monoclinic In₂AlGaTeSe₃ (Cm); GGA-PBEsol (remark: doubtful: the gap is so narrow that the bands may be crossed or inverted); computed band gap: 0.10 eV